crystal & space group & system & method & remark & axial ⁹¹Zr hyperfine coupling b (A∥ = a + 2b) [MHz] \\
\hline
monoclinic zirconium oxide & - & aluminum on the zirconium site, charge +1, spin 1, about C1 symmetry, nucleus: Zr with 7 O at 2.03 to 2.28 Å, 2.28 Å from the atom with the most spin & HSE06 hybrid DFT & a lower, rearranged state exists; the isotropic part lacks core polarization & 0.51 \\
HfZrO4 & Pc & F on O's site next to interstitial H, polar orthorhombic phase, Hf and Zr in alternate (001) planes, charge -1, spin 1/2, on the O site with 1 Hf and 2 Zr at a mean 2.11 Å, about C1 symmetry, nucleus: Zr with 6 O at 2.12 to 2.48 Å, 1 F at 2.15 Å and 1 H at 2.16 Å, with the most spin & PBEsol on HSE06 geometries & hardly checked against measurements for such a metal; this charge is never the stable one; the orbital term is left out, and may be large; the isotropic part lacks core polarization & -11.5 \\